Calculated properties

compound  theory  mass per unit volume [g/cm3]  energy above the lowest-energy combination of other phases [meV atom⁻¹]  cohesive energy (E_coh) [eV per atom]
beta-NaFeO2-type MgSnN₂  r2SCAN  5.11  -108  4.12